Calculated properties

When 2D NbOI$_2$ (monolayer, NbOI$_2$ prototype) (fixed-cell homogeneous polarization reversal path at a biaxial strain of +4%) is calculated with DFT-LDA (remark: not checked against measurements), the polarisation switching barrier is 70.44 meV per 8-atom cell.
We ran HSE06 on r2SCAN+rVV10 geometries on an NbOI2-type monolayer of NbOClBr (Cl above, Br below) (uniform polarization reversal at fixed lattice) (remark: not checked against measurements; not at this method's own saddle) and found that its polarisation switching barrier is 38.00 meV per 8-atom cell.